## HfSn3O8 (space group #10), +1.2% biaxial strain in the (001) plane
PBE0@PBE results
calculated band-gap energy: 3.98 eV

## Sn2Ge3Si3 (space group Cm), +1.6% uniaxial strain along [001], other dimensions held
LDA results
calculated band-gap energy: 0.00 eV

## YGa3N4 (space group #156)
revPBE results
calculated band-gap energy: 1.66 eV

## TiRuIr2O8 (space group #35), -0.8% uniaxial strain along [010]
PBE results
calculated band-gap energy: 0.00 eV

## Nb5N6 (space group #193)
r²SCAN results
calculated band-gap energy: 0.00 eV

## YAlS3 (space group #221), at 2.5 GPa
SCAN results
calculated band-gap energy: 0.00 eV

## BaSrZr2O6 (space group #123)
HSE06@PBE results
calculated band-gap energy: 5.09 eV

## ordered HgS0.5Se0.5 (space group #156), +1.5% uniaxial strain along [0001]
PBE results
calculated band-gap energy: 0.00 eV

## spinel CdY2Se4
HSE06@PBE results
calculated band-gap energy: 1.50 eV

## ordered Ga0.75Al0.25As (space group #115)
PBEsol results
calculated band-gap energy: 0.71 eV
lab value: Ga0.75Al0.25As (alloy, F-43m): band gap 1.81 eV (film, 300 K, direct, reflectivity)

## ZnSnI4, nanosheet
PBE results
calculated band-gap energy: 1.57 eV

## hexagonal boron nitride, -2.4% biaxial strain in the (0001) plane
LDA (VWN) results
calculated band-gap energy: 3.55 eV
lab value: unstrained BN (hexagonal, P63/mmc): band gap 5.97 eV (bulk)

## InGa2Al2As5 (space group R3m)
r²SCAN results
calculated band-gap energy: 0.72 eV

## double perovskite K2AgSbCl6
PBEsol results
calculated band-gap energy: 1.08 eV

## Sc5BN6 (space group #156)
r²SCAN results
calculated band-gap energy: 1.72 eV

## tausonite (strontium titanate), at 2 GPa
GW (G0W0 from PBE) results
calculated band-gap energy: 3.34 eV
lab value: SrTiO3 (cubic perovskite, Pm-3m) at ambient pressure: band gap 3.3 eV (indirect, approximate)